TASK gives a Ge monovacancy in the vicinity of the Si0.75Ge0.25(001)/SiO2 interface with Si0.75Ge0.25 epitaxially strained to Si (6.3 Å from interface 1 on the Si0.75Ge0.25 side, at a site with 1 Ge and 3 Si nearest neighbours) (remark: one site in one model; one charge is only metastable; a nearby site is lower; a lower state of another sort isn't counted; the same calculation in HSE06 missed its lab check) a transition level above valence band of Si0.75Ge0.25 (+1/0) of -0.24 eV.
r2SCAN gives interstitial H near the interface of HfO2/SiO2 on Si0.75Ge0.25(001) strained to Si (1.6 Å into the amorphous SiO2 from interface 1, the upper (001) face of Si0.75Ge0.25 against SiO2, bonded to 1 O at charge +1, bonded to 1 Si at charge -1) (remark: one site in one model; one charge is only metastable; a lower state of another sort isn't counted; its depth differs with its charge; the same calculation in HSE06 missed its lab check) a transition level above valence band of Si0.75Ge0.25 (+1/0) of 0.80 eV and a transition level above valence band of Si0.75Ge0.25 (+1/-1) of -0.38 eV.